1. rutile TiO2 [P42/mnm], vacancy of O, charge 0, spin 1, about C1 symmetry, nucleus: Ti with 6 O at 1.98 to 2.05 Å, 5.45 Å from the atom with the most spin: PBEsol on HSE06 geometries (remark: hardly checked against measurements for such a metal; much of the isotropic part may be the PAW potential's error; the orbital term is left out, and may be large) isotropic ⁴⁷Ti hyperfine coupling a 6.55 MHz